DFT results

compound; space group; functional; remark; mean electron effective mass [m_e]
CaSnAs2O8; C2/m; r²SCAN; -; 0.45
BaZnBiH; P3m1; r²SCAN; -; 0.06
La2Se2HF; P-6m2; PBEsol; -; 0.37
ZnSc2SeS3; Cm; PBEsol; doubtful: two programs disagree under PBEsol; 1.39
CsNa2LaCl6; R3; HSE06; -; 0.50
GdCuO2; P63/mmc; PBEsol; -; 3.83
Cd3PbSn2Se4Te2; C2; HSE12s; -; 0.21
Al2SSe2; I41md; r²SCAN; -; 0.41